DFT results

[optB88-vdW//r2SCAN+rVV10] amorphous SiO2 with 4.1 OH per nm², reaction Ru(acac)2(CO)2 → Ru(acac)2(CO)* + CO (Ru(acac)2(CO)2 = bis(acetylacetonato)dicarbonylruthenium) at a full inhibitor layer of acetic acid (bound by AcOH + OH* → C2H3O2* + H2O; 3.4 per nm²), less one molecule per cell,, 1.45 nm² cell (remark: not checked against measurements; one patch of a glass that a learned potential made; the slab has a lower form): TS energy relative to separated reactants = 0.82 eV, transition-state energy relative to the adsorbed state = 2.10 eV, ΔE_TS, inhibited minus uninhibited surface, each at its best site = 0.35 eV, E(adsorbed products) − E(separated reactants) = 0.18 eV, overall reaction energy, separated reactants to separated products = 0.52 eV